When SnSe (Pnma) is measured, the Young's modulus is 26.4 GPa (ultrasonic pulse echo). When SnSe (α, Pnma) is measured, the shear modulus is 16 GPa and the Poisson's ratio is 0.22. DFT (PBEsol) gives rock-salt stannous selenide a shear modulus (Hill average) of 29.61 GPa, a Young's modulus (Hill average) of 75.39 GPa, an elastic constant C11 of 144.7 GPa, an elastic constant C12 of 10.70 GPa, an elastic constant C44 of 15.91 GPa and a Poisson's ratio (Hill average) of 0.273.
DFT (LDA) predicts that a sheet of TaS2 has a lowest optical phonon at the zone centre (negative if imaginary) of 228.5 cm⁻¹.
HSE06@PBE predicts that MoSnSi [P3212] has a calculated band gap of 0.56 eV.
DFT (PBEsol) gives monoclinic MgNaBO3 [C2/c, #15] an electron effective mass of 0.46 m_e.
DFT (PBE) gives La2HgSnO6 [P4/mmm] (remark: doubtful) a density of states within about 0.2 eV of the Fermi level of 0.378 states/eV per atom.
DFT (PBEsol) predicts that a 2D form of iron monoselenide (+1% in-plane biaxial strain) (remark: doubtful) has a density of states within about 0.2 eV of the Fermi level of 0.679 states/eV per atom, an energy relative to the unstrained cell of 1.677 meV/atom and a mean in-plane stress, positive in tension of 0.838 N/m.
HSE06@PBE predicts that Sn3SiC4 [P-43m] (+1.6% biaxial strain in the (001) plane) has a calculated smallest direct gap of 2.283 eV.
DFT (r2SCAN) predicts that SiGeO4 [I41md] (+2% uniaxial strain along [001]) has an energy relative to the unstrained cell of 5.611 meV/atom and a uniaxial stress, positive in tension of 10.37 GPa.
DFT (PBE) gives orthorhombic PdPtCo2 [Cmmm, #65] ((100)-layered antiferromagnetic order) a volume of 13.4 Å³/atom.
DFT (PBE) predicts that rhombohedral ordered Ga0.5Al1.5O3 [R-3, #148] (uniaxial strain ∥ [11-20]: +1%) has an electron effective mass of 0.36 m_e.
As measured, P2Pd (NiP2 type, C2/c) has a density of 5.631 g/cm³ (calculated from the unit cell). PBE+D3(BJ) gives tetragonal P2Pd [I4/mmm, #139] a density of 6.434 g/cm³, a mean distance to the nearest neighbour of 2.482 Å, a lattice constant a of 3.258 Å, a lattice constant c of 8.186 Å and a mean distance from the P site to its 4 nearest neighbours of 2.474 Å.
DFT (PBEsol) predicts that Ag2TeO3 [C2/m] (-3% uniaxial strain along [100]) (remark: doubtful) has a hole mass (harmonic mean over directions) of 1.065 m_e.